DFT results

monoclinic HfO₂ [P2₁/c], nitrogen-hydrogen pair (N_O–Hᵢ), 3-fold Hf-coordinated O site, mean distance 2.08 Å, total magnetic moment 0 μB for q = +2 and 1 μB for q = +1
functional: HISS
remark: a lower electronic state was found; one charge is never the lowest (negative U); the carrier changes its orbital on the way; one vibration describes it poorly; such barriers missed their lab check, and real ones can be far lower
Marcus barrier for conduction-band electron capture by the +2 charge state: 0.01 eV